Calculated properties

We ran optB88-vdW//rev-vdW-DF2 on CH3CHCH(ads) → CH3CCH(ads) + H(ads) on HfN(100) with mixed Hf/N termination (remark: the same calculation in rev-vdW-DF2 missed its lab check; the program warned about an electronic state) and found that its activation barrier from the adsorbed reactant is 1.00 eV.

When splitting of chemisorbed CH3CH(CH3)O into adsorbed CH3CHCH3 and an oxygen adatom on Si-terminated C54-type TiSi2(111) is calculated with optB88-vdW//rev-vdW-DF2 (remark: the same calculation in rev-vdW-DF2 missed its lab check), the activation barrier from the adsorbed reactant is 0.97 eV.

When the elementary step Al(C2H5)3I* → Al(C2H5)2I* + C2H5* on Al-terminated γ-phase TiAl(110) is calculated with RPBE//rev-vdW-DF2, the activation barrier from the adsorbed reactant is 0.48 eV.

When the dissociation of CH2NH* into CH2N* and H* on Si-terminated hexagonal MoSi2(10-11) is calculated with rev-vdW-DF2 (remark: this method missed its lab check), the activation barrier from the adsorbed reactant is 1.26 eV and the energy of the transition state relative to the gas-phase reactant is -0.87 eV.

We ran optB88-vdW//rev-vdW-DF2 on the reaction SiH2CH3(a) → SiHCH3(a) + H(a) on δ-Ni2Si(100), Ni termination, b < a < c axis convention (remark: the same calculation in rev-vdW-DF2 missed its lab check; the top lies below the separated reactants or products) and found that its activation barrier from the adsorbed reactant is 0.38 eV.

When the reaction Ti(CH3CH(CH3)O)2* → Ti(CH3CH(CH3)O)* + CH3CH(CH3)O* on N/Ti-terminated TiN(100) is calculated with r2SCAN+rVV10//rev-vdW-DF2 (remark: the same calculation in rev-vdW-DF2 missed its lab check), the activation barrier from the adsorbed reactant is 2.17 eV.

We ran r2SCAN+rVV10//rev-vdW-DF2 on SiF2I* ⟶ SiFI* + F* at the Si-terminated (011) facet of RhSi (MnP structure type, lattice constants b < a < c) (remark: the same calculation in rev-vdW-DF2 missed its lab check) and found that its activation barrier from the adsorbed reactant is 0.32 eV.

When the reaction AlH(iPr-amd)* → AlH* + iPr-amd* on Al/Co-terminated CoAl(110) (iPr-amd: N,N'-diisopropylacetamidinate) is calculated with RPBE//rev-vdW-DF2 (remark: a much lower path may exist; DFT didn't follow the whole path), the activation barrier from the adsorbed reactant is 3.37 eV.

When the reaction cyclo[C(CHCH2)CHCHCHCH]* → cyclo[C(CHCH)CHCHCHCH]* + H* on Co(0001) is calculated with rev-vdW-DF2 (remark: this method missed its lab check), the activation barrier from the adsorbed reactant is 0.53 eV.

We ran rev-vdW-DF2 on ligand loss from Al(CH3CH(CH2)CH3)2* to give Al(CH3CH(CH2)CH3)* and CH3CH(CH2)CH3* on aluminum/rhodium-terminated RhAl(110) (remark: this method missed its lab check) and found that its activation barrier from the adsorbed reactant is 0.39 eV.

When the reaction CH2C(C)OH* → CHC(C)OH* + H* on Rh(211) is calculated with rev-vdW-DF2 (remark: this method missed its lab check), the activation barrier from the adsorbed reactant is 0.27 eV.

When bond scission in Mo(H2O)(NH)* to give Mo(NH)* and H2O* on a β-Mo2N(001) slab terminated by Mo and N atoms is calculated with r2SCAN+rVV10//rev-vdW-DF2 (remark: the same calculation in rev-vdW-DF2 missed its lab check), the activation barrier from the adsorbed reactant is 0.58 eV.

We ran r2SCAN+rVV10//rev-vdW-DF2 on the reaction CO* → C* + O* on Ru(0001) (remark: the same calculation in rev-vdW-DF2 missed its lab check) and found that its activation barrier from the adsorbed reactant is 2.07 eV and its energy of the transition state relative to the gas-phase reactant is -0.15 eV.

We ran RPBE//rev-vdW-DF2 on the reaction CHC* → C2* + H* on Si-terminated TiSi(210) (axes b < c < a) and found that its activation barrier from the adsorbed reactant is 1.21 eV.

We ran rev-vdW-DF2 on the reaction cyclo[CCCHCHCH]* → CHCHCHCC* on Al-terminated RuAl(100) precovered with 5.6 Cl per nm² (cell cross-section 1.07 nm^2) (remark: this method missed its lab check on clean surfaces' barriers; the layer rearranges into a higher form than its reference, and a lower one may exist; the search may have missed a lower arrangement of the layer) and found that its activation barrier from the adsorbed reactant is 1.71 eV.

We ran RPBE//rev-vdW-DF2 on the reaction chain-C6* → 2 CCC* on Al-terminated θ-CuAl2(001) (chain-C6: a chain of bare carbon atoms) (remark: a much lower path may exist) and found that its activation barrier from the adsorbed reactant is 1.85 eV.

When CH3N(CH2)CH2(ads) → CH3N(CH)CH2(ads) + H(ads) on IrAl(110) with mixed Al/Ir termination is calculated with r2SCAN+rVV10//rev-vdW-DF2 (remark: the same calculation in rev-vdW-DF2 missed its lab check), the activation barrier from the adsorbed reactant is 0.95 eV.

We ran r2SCAN+rVV10//rev-vdW-DF2 on CH3C(CH)NCCH(ads) → CH3C(C)NCCH(ads) + H(ads) on CoSi(100) with mixed Co/Si termination (remark: the same calculation in rev-vdW-DF2 missed its lab check; the slab's lower magnetic state isn't used) and found that its activation barrier from the adsorbed reactant is 1.26 eV.

When the splitting of surface-bound N2H4 into 2 surface-bound NH2 fragments on the (110) face of molybdenum already carrying 12.5 NH per square nanometer (cell cross-section 1.12 nm^2) is calculated with r2SCAN+rVV10//rev-vdW-DF2 (remark: the same calculation in rev-vdW-DF2 missed its lab check on clean surfaces' barriers; the barrier may be too high, as the path starts above the reactants' lowest state), the activation barrier from the adsorbed reactant is 1.24 eV, the reverse activation barrier from the separately adsorbed products is 3.75 eV, the energy of the transition state relative to the gas-phase reactant is 0.36 eV and the energy of the transition state less that on the clean surface, both relative to the gas is 1.85 eV.

When the reaction Ni(dmap)2* → Ni(dmap)* + dmap* on Si-terminated NiSi2(111) (dmap: 1-dimethylamino-2-propoxide) is calculated with optB88-vdW//rev-vdW-DF2 (remark: the same calculation in rev-vdW-DF2 missed its lab check), the activation barrier from the adsorbed reactant is 0.61 eV and the energy of the transition state relative to the gas-phase reactant is -1.08 eV.

When the splitting of Al(CH3)3Br* into Al(CH3)2Br* and CH3* on the Al3Ti(110) surface with aluminum as the outermost layer is calculated with rev-vdW-DF2 (remark: this method missed its lab check; only an estimate, as no saddle converged; further bonds break past the saddle), the activation barrier from the adsorbed reactant is 0.33 eV.

We ran optB88-vdW//rev-vdW-DF2 on the elementary step SiHOH* → SiOH* + H* on the Ru/Si-terminated (110) surface of RuSi in the CsCl structure type (remark: the same calculation in rev-vdW-DF2 missed its lab check) and found that its activation barrier from the adsorbed reactant is 0.59 eV.

We ran RPBE//rev-vdW-DF2 on the reaction SiCH2CHCH2* → CH2CHCH2* + Si* on Si-terminated PtSi(011) (axes b < a < c) and found that its activation barrier from the adsorbed reactant is 0.61 eV.

When CCHCHCCCHO* → CCHCHCCCO* + H* on Ir(211) is calculated with RPBE//rev-vdW-DF2, the activation barrier from the adsorbed reactant is 0.66 eV.

We ran r2SCAN+rVV10//rev-vdW-DF2 on H loss from Ta(NH)I* to give TaNI* and H* on the N-terminated (10-11) facet of epsilon-TaN (remark: the same calculation in rev-vdW-DF2 missed its lab check) and found that its activation barrier from the adsorbed reactant is 0.87 eV.

We ran rev-vdW-DF2 on the splitting of CH3C(C)CH* into CH3CC* and CH* on the Mo3Si(110) surface with silicon as the outermost layer (remark: this method missed its lab check) and found that its activation barrier from the adsorbed reactant is 1.57 eV.

When CH2NH dissociation into CH2 and NH on the Si-terminated (011) surface of IrSi (lattice axes b < a < c) is calculated with r2SCAN+rVV10//rev-vdW-DF2 (remark: the same calculation in rev-vdW-DF2 missed its lab check), the activation barrier from the adsorbed reactant is 1.66 eV and the energy of the transition state relative to the gas-phase reactant is -0.31 eV.

We ran optB88-vdW//rev-vdW-DF2 on the reaction SiF3I* → SiF3* + I* on Si-terminated NbSi2(10-12) (remark: the same calculation in rev-vdW-DF2 missed its lab check) and found that its activation barrier from the adsorbed reactant is 0.15 eV and its energy of the transition state relative to the gas-phase reactant is -0.24 eV.

When CNH* dissociation into NH* and C* on the Co/Si-terminated CoSi2(110) surface is calculated with optB88-vdW//rev-vdW-DF2 (remark: the same calculation in rev-vdW-DF2 missed its lab check), the activation barrier from the adsorbed reactant is 1.03 eV.

We ran rev-vdW-DF2 on the reaction CH3C(C)CH3* → CH3C(C)CH2* + H* on Si-terminated Mo5Si3(110) (remark: this method missed its lab check) and found that its activation barrier from the adsorbed reactant is 1.03 eV.

When the dissociation of adsorbed CH2CH to adsorbed CH2C and H on Sc/Si-terminated ScSi(010) (unit cell with c < a < b) is calculated with r2SCAN+rVV10//rev-vdW-DF2 (remark: the same calculation in rev-vdW-DF2 missed its lab check), the activation barrier from the adsorbed reactant is 0.95 eV.